DFT results

Calculations on ZrTiAg (space group No. 107) (-1% uniaxial strain parallel to [100]) with PET-OMat-S (machine-learned potential) yield an average volume per atom of 19 A^3/atom.

With DFT (r2SCAN), we obtain for Mn$_4$Fe$_2$GeSi (space group No. 115) (remark: doubtful) a total magnetic moment per atom of 0.5 μB/atom.

With HSE06+D3(BJ), we obtain for ZrAuF$_6$ (space group No. 2) a calculated electronic band gap of 0.0 eV.

With PET-MAD-S 1.6 (machine-learned potential), we obtain for CdZn$_3$STe$_3$ (space group No. 160) a VRH shear modulus G of 22.11 GPa, a VRH-averaged elastic modulus E of 57.64 GPa, an elastic tensor component C$_{11}$ of 81.80 GPa, an elastic tensor component C$_{12}$ of 32.13 GPa, an elastic tensor component C$_{13}$ of 30.31 GPa and an elastic tensor component C$_{33}$ of 90.89 GPa.

Calculations on AuLi$_3$ (space group No. 221) with DFT (PBEsol) yield an E$_f$ of -0.3 eV/atom.

With DFT (r2SCAN), we obtain for HfVF$_6$ (space group No. 225) (remark: without LO-TO splitting) a highest optical phonon frequency at Γ of 653 cm-1.

With DFT (PBEsol), we obtain for KAgCdSeS (space group No. 2) an orientationally averaged electronic relative permittivity ε$_r$,∞ of 5.348 and a static refractive index n(0) averaged over directions of 2.313.

With DFT (PBEsol), we obtain for KAlSe2 (space group C2) (remark: doubtful) a hole effective mass (harmonic mean over directions) of 1.775 m_0.

Calculations on Sn$_2$GeSi (space group No. 160) (ε$_{biax}$ = -1.5% in the (0001) plane) with DFT (LDA) yield an average volume per atom of 27 A^3/atom.

Calculations on KGeSb (space group No. 160) with PBEsol on HSE06 bands with spin–orbit coupling yield an electron mobility averaged over all directions at 300 K of 829.9 cm² V⁻¹ s⁻¹, an in-plane (basal) electron mobility at 300 K of 1048 cm² V⁻¹ s⁻¹, an electron mobility (∥ c, 300 K) of 394.4 cm² V⁻¹ s⁻¹, a direction-averaged hole drift mobility at 300 K of 235.8 cm² V⁻¹ s⁻¹, a hole mobility in the ab plane at 300 K of 114.3 cm² V⁻¹ s⁻¹ and a hole mobility parallel to c at T = 300 K of 478.9 cm² V⁻¹ s⁻¹.

Calculations on Sc$_2$InN$_3$ (space group No. 164) with G0W0+BSE yield a n at 589 nm including e–h interaction of 3.122.

Calculations on Hg$_3$ZnTe$_4$ (space group No. 38) (under an applied pressure of 1 GPa) with SOGGA11 (remark: without LO-TO splitting) yield a highest optical phonon frequency at Γ of 172 cm-1.

With DFT (PBEsol), we obtain for RuSi (space group No. 129) a density of states within about 0.2 eV of the Fermi energy of 0.530 states/eV per atom, a mean magnitude of the group velocity on the Fermi surface of 3.457 10⁵ m/s, a VRH shear modulus G of 84.66 GPa, a VRH-averaged elastic modulus E of 225.8 GPa, an elastic tensor component C$_{11}$ of 299.2 GPa and an elastic tensor component C$_{12}$ of 243.0 GPa.

Calculations on GaAl$_3$N$_4$ (space group No. 38) with DFT (r2SCAN) (remark: without LO-TO splitting) yield a highest optical phonon frequency at Γ of 738 cm-1.

Calculations on Ba2Sr2P2O (space group I4/mmm) (+2% biaxial strain in the (001) plane, other dimensions held) with hybrid DFT (HSE06) yield a calculated electronic band gap of 1.3 eV.

With hybrid DFT (HSE06), we obtain for NiPtSb$_2$ (space group No. 164) an E$_f$ of -0.5 eV/atom.